Calculated properties

Task: estimate the rev-vdW-DF2 result for SiH2I adsorbed on Si-terminated C49-TiSi2(021) (axes a < c < b) (remark: this method missed its lab check).
Answer: formation energy (against SiH4(g), HI(g) and H2(g)) -1.76 eV

Q: What does r2SCAN+rVV10//rev-vdW-DF2 give for Ni(CH<sub>2</sub>CHCH)* on Si-terminated NiSi<sub>2</sub>(111) (remark: the same calculation in rev-vdW-DF2 missed its lab check)?
A: The formation energy (against Ni(s), CH4(g) and H2(g)) is 3.08 eV.

Q: What does r2SCAN+rVV10//rev-vdW-DF2 give for Al(CH<sub>3</sub>)<sub>3</sub>F/Mo(110) (remark: the same calculation in rev-vdW-DF2 missed its lab check; some starts fell apart, so it may be short-lived)?
A: The formation energy (against Al(s), CH4(g), HF(g) and H2(g)) is -1.23 eV.

Q: What does r2SCAN+rVV10//rev-vdW-DF2 give for Ru(cyclo[C(CH2CH2)CHCHCHCH])(dmpd) adsorbed on Ru(10-11) (dmpd: 2,4-dimethylpentadienyl) (remark: the same calculation in rev-vdW-DF2 missed its lab check)?
A: The formation energy (against Ru(s), CH4(g) and H2(g)) is 10.46 eV.

Task: estimate the RPBE//rev-vdW-DF2 result for the MoO<sub>2</sub>(NH)Br adsorbate on the mixed molybdenum/nitrogen termination of beta-Mo<sub>2</sub>N(001) (remark: the same calculation in rev-vdW-DF2 missed its lab check; the program warned about an electronic state).
Answer: formation energy (against Mo(s), HBr(g), NH3(g), H2O(g) and H2(g)) -3.06 eV

Task: estimate the HSE06 hybrid DFT result for fluorine substituting for oxygen in amorphous InGaZnO<sub>4</sub> generated with a cooling rate of 3 K/ps (½F<sub>2</sub> and ½O<sub>2</sub> reservoirs, electron chemical potential at the CBM, O site with Ga/Zn/In bonds of 1.82/1.91/2.07 Å in the defect-free cell) (remark: a learned potential made the glass; not checked against measurements; one site in one model).
Answer: formation energy (charge +1) -0.15 eV

Task: estimate the r2SCAN+rVV10//rev-vdW-DF2 result for IrO(MeCp) adsorbed on Ir(211) (remark: the same calculation in rev-vdW-DF2 missed its lab check).
Answer: formation energy (against Ir(s), CH4(g), H2O(g) and H2(g)) 5.22 eV

Q: What does HISS give for interstitial H near the a-SiO<sub>2</sub>/a-InGaZnO<sub>4</sub> interface in structure model 2 (within amorphous InGaZnO<sub>4</sub>, 0.2 Å off interface 1, attached to 1 O in charge state q = +1, to 1 In and 1 Zn in charge state q = -1, electron chemical potential at the VBM of a-InGaZnO<sub>4</sub>, H<sub>2</sub> molecules as reference) (remark: one site in one model; not checked against measurements)?
A: The formation energy (charge -1) is 3.84 eV.

Q: What does optB88-vdW//rev-vdW-DF2 give for adsorbed AlH<sub>2</sub>(N(CH<sub>3</sub>)<sub>3</sub>) on Al<sub>3</sub>Ti(110) with Al termination (remark: the same calculation in rev-vdW-DF2 missed its lab check)?
A: The formation energy (against Al(s), CH4(g), NH3(g) and H2(g)) is 1.02 eV.

Task: estimate the rev-vdW-DF2 result for NbI<sub>2</sub>* on Si-terminated NbSi<sub>2</sub>(10-12) (remark: this method missed its lab check; the surface itself rearranges).
Answer: formation energy (against Nb(s), HI(g) and H2(g)) -3.87 eV

Q: What does RPBE//rev-vdW-DF2 give for Rh(211) with adsorbed cyclo-C(CH<sub>3</sub>)(O)CHCHCHCH (remark: the same calculation in rev-vdW-DF2 missed its lab check)?
A: The formation energy (against CH4(g), H2O(g) and H2(g)) is 7.45 eV.

Q: What does RPBE//rev-vdW-DF2 give for W(110) with adsorbed cyclo-CH<sub>2</sub>CHCHCHCHCH (remark: the same calculation in rev-vdW-DF2 missed its lab check)?
A: The formation energy (against CH4(g) and H2(g)) is 6.25 eV.

Q: What does r2SCAN meta-GGA give for Cl on O's site in amorphous In-Ga-Zn oxide (In:Ga:Zn = 3:2:1) (at an O site originally bonded to Ga at 1.89 Å, Zn at 1.94 Å, In at 2.18 Å, In at 2.49 Å, Fermi level at the conduction band minimum, against ½Cl2 and ½O2) (remark: a learned potential made the glass; not checked against measurements; one site in one model)?
A: The formation energy (charge +1) is 1.78 eV.

Task: estimate the r2SCAN meta-GGA result for extra O atom at an interstitial site near the SiO<sub>2</sub>/Si<sub>3</sub>N<sub>4</sub> interface (3.2 Å into the amorphous Si3N4 from interface 1, bonded to 2 Si at charge 0, bonded to 2 Si at charge -2, Fermi level at the VBM of amorphous Si3N4, against O2 molecules) (remark: one site in one model; probably a metastable form; not checked against measurements).
Answer: formation energy (charge -1) -0.01 eV

Q: What does r2SCAN meta-GGA give for vacant O site near the boundary between non-crystalline ZrO<sub>2</sub> and non-crystalline Al<sub>2</sub>O<sub>3</sub> (0.1 Å from interface 1 in a-Al<sub>2</sub>O<sub>3</sub>, coordinated by 1 Al and 2 Zr, E<sub>F</sub> at the a-ZrO<sub>2</sub> VBM, chemical potential referenced to O<sub>2</sub> molecules) (remark: one site in one model; the defect moves or rebonds away from this site; a lower structure may be missing; not checked against measurements)?
A: The formation energy (charge +2) is -1.61 eV.

Task: estimate the rev-vdW-DF2 result for W(CH<sub>3</sub>) adsorbed on Si-terminated t-WSi<sub>2</sub>(112) (remark: this method missed its lab check).
Answer: formation energy (against W(s), CH4(g) and H2(g)) 0.99 eV

Q: What does rev-vdW-DF2 give for Ti(CH3CH(CH2)CH3)(N(CH3)2)2Cl adsorbed on Al-terminated γ-TiAl(110) (remark: this method missed its lab check)?
A: The formation energy (against Ti(s), CH4(g), NH3(g), HCl(g) and H2(g)) is 1.94 eV.

Task: estimate the r2SCAN+rVV10//rev-vdW-DF2 result for NH* on the N-terminated ε-TaN(10-11) surface (remark: the same calculation in rev-vdW-DF2 missed its lab check).
Answer: formation energy (against NH3(g) and H2(g)) -1.71 eV

Task: estimate the HSE06 hybrid DFT result for the F_O defect in a-In-Zn-O (In/Zn = 1/1) (nearest neighbors of the original O atom: Zn (1.95 Å), In (2.07 Å), Zn (2.08 Å), In (2.14 Å), E<sub>F</sub> = E<sub>C</sub>, vs. ½F<sub>2</sub> and ½O<sub>2</sub>) (remark: a learned potential made the glass; not checked against measurements; one site in one model; the ion has left its site, so it's more like an interstitial near a neutral vacancy).
Answer: formation energy (charge -1) 1.62 eV

Task: estimate the optB88-vdW//rev-vdW-DF2 result for Al(CH<sub>3</sub>)<sub>3</sub>I/Cu(111) (remark: the same calculation in rev-vdW-DF2 missed its lab check; an adsorbate has partly split).
Answer: formation energy (against Al(s), CH4(g), HI(g) and H2(g)) -0.55 eV

Q: What does r2SCAN+rVV10//rev-vdW-DF2 give for IrCl on the Si-terminated IrSi(011) surface (axes b < a < c) (remark: the same calculation in rev-vdW-DF2 missed its lab check)?
A: The formation energy (against Ir(s), HCl(g) and H2(g)) is -0.25 eV.

Task: estimate the optB88-vdW//rev-vdW-DF2 result for CH3CCHCCH2 adsorbed on Sc/Si-terminated ScSi(010) (axes c < a < b) (remark: the same calculation in rev-vdW-DF2 missed its lab check).
Answer: formation energy (against CH4(g) and H2(g)) 4.73 eV

Task: estimate the HSE06 hybrid DFT result for F interstitial in amorphous In-Ga-Zn-O (In:Ga:Zn = 2:2:1) (mean over 3 sites with 3 In around the defect's anion, Fermi level at the conduction band minimum, against ½F2) (remark: a learned potential made the glass; not checked against measurements).
Answer: formation energy (charge -1) -3.31 eV

Task: estimate the optB88-vdW//rev-vdW-DF2 result for C2 adsorbed on Si-terminated TiSi(210) (axes b < c < a) (remark: the same calculation in rev-vdW-DF2 missed its lab check).
Answer: formation energy (against CH4(g) and H2(g)) 3.48 eV

Task: estimate the r2SCAN meta-GGA result for O interstitial in amorphous In-Ga-Zn-O (In:Ga:Zn = 1:3:6) (at a site where it rests at charge 0 as a peroxide ion, with O bonded to Zn at 2.04 Å, In at 2.27 Å, Zn at 2.34 Å, and O bonded to Zn at 1.99 Å, Zn at 2.12 Å, Fermi level at the conduction band minimum, against ½O2) (remark: a learned potential made the glass; not checked against measurements, and a related check on crystals missed; one site in one model).
Answer: formation energy (charge 0) 0.82 eV and formation energy (charge -2) -0.90 eV

Q: What does HSE06 (relaxed in HSE06) give for interstitial molecular O<sub>2</sub> in amorphous indium zinc oxide (In:Zn = 1:3) (E<sub>F</sub> at CBM, vs. O<sub>2</sub>(g), site bordering a void, molecular O<sub>2</sub> with S = 1 for q = 0, one O without metal bonds, the other with O–Zn bond length 2.27 Å) (remark: a learned potential made the glass; not checked against measurements, and a related check on crystals missed; without dispersion; one site in one model; includes a lasting rearrangement of the glass)?
A: The formation energy (charge -2) is 0.28 eV.

Task: estimate the optB88-vdW//rev-vdW-DF2 result for Al(CH3CH(CH2)CH3)(acac) adsorbed on Al/Rh-terminated RhAl(110) (acac: acetylacetonate) (remark: the same calculation in rev-vdW-DF2 missed its lab check).
Answer: formation energy (against Al(s), CH4(g), H2O(g) and H2(g)) 3.61 eV

Q: What does r2SCAN meta-GGA give for nitrogen incorporated in place of oxygen in an amorphous oxide of In, Ga and Zn in the atomic ratio 2:1:3 (fourfold-coordinated O site, originally 1.86 Å from Ga, 1.99 and 2.07 Å from two Zn, 2.24 Å from In, Fermi level at the bottom of the conduction band, ½N<sub>2</sub> and ½O<sub>2</sub> as references) (remark: a learned potential made the glass; not checked against measurements, and a related check on crystals missed; a single hole may be bound too weakly; one site in one model)?
A: The formation energy (charge 0) is 4.65 eV.

Q: What does r2SCAN meta-GGA give for V_N near the Al<sub>2</sub>O<sub>3</sub>/Al<sub>0.25</sub>Ga<sub>0.75</sub>N(0001) interface (4.0 Å into the Al0.25Ga0.75N from interface 1, the Ga face, (0001), of Al0.25Ga0.75N against Al2O3, at a site bonded to 2 Al + 2 Ga, Fermi level at the VBM of Al0.25Ga0.75N, against N2 molecules) (remark: one site in one model; not checked against measurements)?
A: The formation energy (charge +3) is 2.45 eV, the formation energy (charge +2) is 2.46 eV, the formation energy (charge +1) is 2.53 eV, the formation energy (charge 0) is 5.18 eV and the formation energy (charge -1) is 8.19 eV.

Q: What does HSE06 (relaxed in HSE06) give for the F_O defect in a-Ga-Zn-O (Ga/Zn = 1/2) (in place of an O atom that was bonded to Ga at 1.83 and 1.85 Å and Zn at 1.99 Å, Fermi level at the bottom of the conduction band, with 1/2 F<sub>2</sub> and 1/2 O<sub>2</sub> as references) (remark: a learned potential made the glass; not checked against measurements; one site in one model)?
A: The formation energy (charge +1) is 0.05 eV and the formation energy (charge -1) is 0.92 eV.

Q: What does RPBE//rev-vdW-DF2 give for SiHI<sub>2</sub>* on Si-terminated Mo<sub>3</sub>Si(110) (remark: the same calculation in rev-vdW-DF2 missed its lab check; some starts fell apart, so it may be short-lived)?
A: The formation energy (against HI(g), SiH4(g) and H2(g)) is -2.11 eV.

Q: What does r2SCAN+rVV10//rev-vdW-DF2 give for the CHCCHC adsorbate on the Al/Ir-terminated IrAl(110) facet (remark: the same calculation in rev-vdW-DF2 missed its lab check)?
A: The formation energy (against CH4(g) and H2(g)) is 5.96 eV.